Simulation summary

Formula; Symmetry; System; Method; Remark; Result
rhombohedral ordered Cd0.4Hg0.4Zn0.2Se; R3m; +2.4% (10-10) biaxial strain, out-of-plane dimension fixed; Stillinger-Weber (force field); -; "strain-induced change in total energy 11.82 meV per atom; average in-plane stress (σxx + σyy)/2 (tensile > 0) 2.837 GPa"
orthorhombic Sb2Se3; Pnma; -2% biaxial strain in the (010) plane; rVV10; doubtful; strain-induced change in total energy 3.530 meV per atom
rhombohedral Ca3SiO5; R3m; +1% uniaxial strain along [0001]; DFT (r2SCAN); -; "strain-induced change in total energy 0.616 meV per atom; uniaxial stress (tension positive) 1.448 GPa"
orthorhombic Ag3PS4 (silver thiophosphate); Pmn21; (100)-plane biaxial strain: -1%; r²SCAN+D4; -; "strain-induced change in total energy 1.057 meV per atom; average in-plane stress (σxx + σyy)/2 (tensile > 0) -0.812 GPa"
tetragonal Zn3WN4; I-42m; (100)-plane biaxial strain: -1%; DFT (PBEsol); -; "strain-induced change in total energy 1.839 meV per atom; average in-plane stress (σxx + σyy)/2 (tensile > 0) -1.970 GPa"
monoclinic Zn6S5Te; Cm; +1% [010] uniaxial strain; r²SCAN+D4; -; "strain-induced change in total energy 0.589 meV per atom; uniaxial stress (tension positive) 0.906 GPa"
rock-salt ScN; Fm-3m; +3% biaxial strain in the (110) plane; LAK; -; "strain-induced change in total energy 30.09 meV per atom; average in-plane stress (σxx + σyy)/2 (tensile > 0) 13.21 GPa"
hexagonal Mn2Ge; P63/mmc; +1.5% [0001]/[11-20] shear strain; HISS; doubtful; "strain-induced change in total energy 0.296 meV per atom; shearing stress 0.350 GPa"
rhombohedral ordered Ge0.1Sn0.9; R3m; (0001)-plane biaxial strain: +1.5%; SevenNet-l3i5 (machine-learned potential); -; "strain-induced change in total energy 1.690 meV per atom; average in-plane stress (σxx + σyy)/2 (tensile > 0) 0.517 GPa"
rhombohedral ordered Sc0.4In0.2Al0.4N; R-3m; (0001)-plane biaxial strain: -2.4%; PET-MAD-S 1.6 (machine-learned potential); -; "strain-induced change in total energy 20.90 meV per atom; average in-plane stress (σxx + σyy)/2 (tensile > 0) -14.07 GPa"
Mg3Cu2In; P4/mmm; +1.5% biaxial strain in the (001) plane, other dimensions held; hybrid DFT (HSE06); doubtful: this method may have relaxed the cell to another structure than the given one; "strain-induced change in total energy 3.473 meV per atom; average in-plane stress (σxx + σyy)/2 (tensile > 0) 1.911 GPa"
hexagonal ZnTe (zinc telluride); P6422; -2.4% uniaxial deformation along [1-100], cell otherwise fixed; PET-MAD-S 1.6 (machine-learned potential); -; "strain-induced change in total energy 4.508 meV per atom; uniaxial stress (tension positive) -2.322 GPa"
monoclinic ordered Cd0.5Zn0.5Sn0.5Ge0.5O2; Pm; +4.5% [010]/[001] shear strain; MS-PBEl; -; "strain-induced change in total energy 2.036 meV per atom; shearing stress 0.790 GPa"
γ-tellurium dioxide; -; -3.6% [100] uniaxial strain; MS0; -; "strain-induced change in total energy 3.998 meV per atom; uniaxial stress (tension positive) -1.930 GPa"
chalcopyrite copper gallium diselenide; -; +0.8% [100] uniaxial strain; CHGNet 0.3.0+D3(BJ) (machine-learned potential); -; "strain-induced change in total energy -0.074 meV per atom; uniaxial stress (tension positive) 0.020 GPa"
trigonal In2Al4P3As3; P3m1; (0001)-plane biaxial strain: +1%; DFT (r2SCAN); -; "strain-induced change in total energy 2.348 meV per atom; average in-plane stress (σxx + σyy)/2 (tensile > 0) 1.584 GPa"
cubic MgO2 (magnesium peroxide); Pa-3; (001)-plane biaxial strain: -0.5%; DFT (PBEsol); -; "strain-induced change in total energy 0.553 meV per atom; average in-plane stress (σxx + σyy)/2 (tensile > 0) -1.478 GPa"
MgBeGe2P4; I-4; +1% biaxial strain in the (110) plane; DFT (r2SCAN); -; "strain-induced change in total energy 2.071 meV per atom; average in-plane stress (σxx + σyy)/2 (tensile > 0) 1.665 GPa"
orthorhombic SrTiSi2O7; Cmcm; +1.5% [001] uniaxial strain; rigid-ion Morse (force field); -; "strain-induced change in total energy 2.392 meV per atom; uniaxial stress (tension positive) 4.136 GPa"
monoclinic Na2NiZnO4; P2/m; +2.4% uniaxial deformation along [100], cell otherwise fixed; hybrid DFT (HSE06); -; "strain-induced change in total energy 4.263 meV per atom; uniaxial stress (tension positive) 5.472 GPa"
tetragonal KCd2InSe4; I-42m; (001)-plane biaxial strain: +1%; MS0; doubtful: it relaxed to a cell whose proportions differ from the given one's by over 8%; "strain-induced change in total energy 0.437 meV per atom; average in-plane stress (σxx + σyy)/2 (tensile > 0) 0.209 GPa"
monoclinic ordered Sc0.75Al0.25N; C2/m; (001)-plane biaxial strain: -0.75%; DFT (PBEsol); -; "strain-induced change in total energy 1.921 meV per atom; average in-plane stress (σxx + σyy)/2 (tensile > 0) -3.714 GPa"
tetragonal CaPdAl6; P4/mmm; (001)-plane biaxial strain: -2.4%; vdW-DF-cx; doubtful; strain-induced change in total energy 6.646 meV per atom
Cd4Zn3S5Te2; R3m; -1% biaxial strain in the (0001) plane; PET-OMat-S+D3(BJ) (machine-learned potential); -; "strain-induced change in total energy 1.347 meV per atom; average in-plane stress (σxx + σyy)/2 (tensile > 0) -0.873 GPa"